Simulation summary

Formula; Symmetry; Theory; Mean nearest-neighbour distance of Cl [Å]
triclinic RbAlBr3Cl3; P1; DFT (r2SCAN); 2.172